Computed values

Task: estimate the DFT-r2SCAN result for Er3AsS2 (P-3m1).
Answer: density 8.32 g/cm^3, energy relative to competing phases 11 meV per atom and electronic DOS g(EF) 0.33 per eV per atom

Q: What does DFT-r2SCAN give for Hf2Cr2C3 (C2/m)?
A: The density is 10.00 g/cm^3, the energy relative to competing phases is 56 meV per atom, the cohesive energy (E_coh) is 6.64 eV/atom and the electronic DOS g(EF) is 0.35 per eV per atom.

Q: What does DFT-r2SCAN give for SrNd2O4 (Fd-3m)?
A: The density is 5.59 g/cm^3 and the energy relative to competing phases is 52 meV per atom.

Task: estimate the r2SCAN+rVV10 result for Zr2ON2 (Ibca).
Answer: density 5.81 g/cm^3, energy relative to competing phases 10 meV per atom and cohesive energy (E_coh) 7.33 eV/atom

Q: What does r2SCAN+rVV10 give for MgSb2 (C2/m)?
A: The density is 5.51 g/cm^3, the energy relative to competing phases is 210 meV per atom, the cohesive energy (E_coh) is 2.53 eV/atom and the electronic DOS g(EF) is 0.36 per eV per atom.

Q: What does DFT-r2SCAN give for Y3Sc2Al3O12 (Ia-3d)?
A: The density is 4.46 g/cm^3, the energy relative to competing phases is -14 meV per atom and the cohesive energy (E_coh) is 6.97 eV/atom.

When Pd (Fm-3m) is measured, the density is 12.02 g/cm³ (wrought metal) and the cohesive energy is 3.89 eV per atom (0 K).
Task: estimate the DFT-r2SCAN result for fcc Pd.
Answer: density 11.80 g/cm^3, energy relative to competing phases 0 meV per atom, cohesive energy (E_coh) 4.10 eV/atom and electronic DOS g(EF) 1.38 per eV per atom

Measurements on Ag2SiO3 (orthorhombic, P212121) find a density of 6070 kg/m³.
Task: estimate the DFT-r2SCAN result for Ag2SiO3 (Cmc21).
Answer: density 6.01 g/cm^3, energy relative to competing phases 43 meV per atom and cohesive energy (E_coh) 4.70 eV/atom

Q: What does r2SCAN+rVV10 give for InGeTe (R-3m)?
A: The density is 5.61 g/cm^3, the energy relative to competing phases is 38 meV per atom, the cohesive energy (E_coh) is 3.32 eV/atom and the electronic DOS g(EF) is 0.01 per eV per atom.

Q: What does DFT-r2SCAN give for Sr5Cr5O14 (R-3m)?
A: The density is 5.09 g/cm^3, the energy relative to competing phases is 9 meV per atom, the cohesive energy (E_coh) is 5.46 eV/atom and the electronic DOS g(EF) is 0.41 per eV per atom.

Q: What does r2SCAN+rVV10 give for ZnGa2GeN4 (I-42m)?
A: The density is 6.14 g/cm^3, the energy relative to competing phases is 5 meV per atom and the cohesive energy (E_coh) is 4.42 eV/atom.

Q: What does DFT-r2SCAN give for LiNbO3-type PbZnO3?
A: The density is 8.72 g/cm^3, the energy relative to competing phases is 12 meV per atom and the cohesive energy (E_coh) is 3.78 eV/atom.